Computed values

Formula  Space group  System  Theory  Remark  Substitution energy [eV]
Mg2ScZrAu2Ag2  No. 115  zirconium-site tantalum, 1 in every 4 substituted  r2SCAN+rVV10  doubtful: it includes the strain energy of another functional's geometry  1.66
Ta3Al2C  P4132  Cd substituting for Al, 1 in 8  r2SCAN+rVV10  -  1.05
FeSi-type PdAl  -  palladium-site nickel, 1 in every 16 substituted  DFT (PBEsol)  -  0.76
PtAg3  Pm-3m  Sb substituting for Pt, 1 in 8  hybrid DFT (HSE06)  -  -0.10
SrSnS3  No. 148  tin-site vanadium, 1 in every 6 substituted  hybrid DFT (HSE06)  -  -1.51
HfTiNiSi2  No. 119  hafnium-site scandium, 1 in every 5 substituted  rev-vdW-DF2  doubtful: it includes the strain energy of another functional's geometry  -0.48
HfPd3Te7Se  No. 156  tellurium-site sulfur (site 2 of 7), 1 in every 21 substituted  PET-OMAD-S (machine-learned potential)  doubtful: it includes the strain energy of another functional's geometry  0.15
InGa3TeSe3  No. 156  selenium-site iodine (site 2 of 3), 1 in every 12 substituted  rVV10  doubtful  0.55
Pt3Ag2  No. 1  silver-site lead (site 3 of 4), 1 in every 12 substituted  MACE-MPA-0 (machine-learned potential)  -  -0.13
ordered Mg0.75Cd0.25Te  No. 115  tellurium-site selenium (next to 2 Cd and 2 Mg), 1 in every 16 substituted  r2SCAN+D3(BJ)  -  -0.55
anticotunnite Li2O  -  lithium-site iron (3-fold site), 1 in every 16 substituted  optB88-vdW  -  4.50
CsRbOsO4  No. 82  rubidium-site potassium, 1 in every 4 substituted  PET-OMat-S+D3(BJ) (machine-learned potential)  -  -0.04
In6PAs2Sb3  No. 1  indium-site lead (site 5 of 6), 1 in every 12 substituted  SOGGA  doubtful  0.89
SnGe3  P-1  P substituting for Sn (next to 2 Ge and 2 Sn), 1 in 8  DFT (r2SCAN)  doubtful  0.15
Cs3PtH5  No. 127  cesium-site potassium (14-fold site), 1 in every 12 substituted  hybrid DFT (HSE06)  -  0.24
ZrIn6  No. 225  indium-site silver, 1 in every 24 substituted  r2SCAN+SOC  doubtful: it includes the strain energy of another functional's geometry  -0.30
Pd3AuZn4  No. 123  gold-site mercury, 1 in every 4 substituted  DFT (LDA)  doubtful: it includes the strain energy of another functional's geometry  0.42
Cs2CaMnF6  No. 225  fluorine-site oxygen, 1 in every 18 substituted  DFT (PBEsol)  -  1.83
CdSnZn2Te4  No. 82  cadmium-site antimony, 1 in every 4 substituted  r2SCAN+rVV10  doubtful: it includes the strain energy of another functional's geometry  2.19
Föppl-structure LiO  -  lithium-site rhodium (site 2 of 2), 1 in every 16 substituted  DFT (PBEsol)  -  2.05
V3S4  No. 176  sulfur-site carbon (4-fold site), 1 in every 16 substituted  DFT (r2SCAN)  -  3.19
Sc2Ir3Ga  P-3m1  Sn substituting for Ga, 1 in 6  DFT (r2SCAN)  -  0.84
Cs2SbOF5  No. 107  cesium-site rubidium, 1 in every 8 substituted  DFT (r2SCAN)  -  0.15
Mg2TiPd9  No. 123  titanium-site scandium, 1 in every 4 substituted  optPBE-vdW  -  -0.67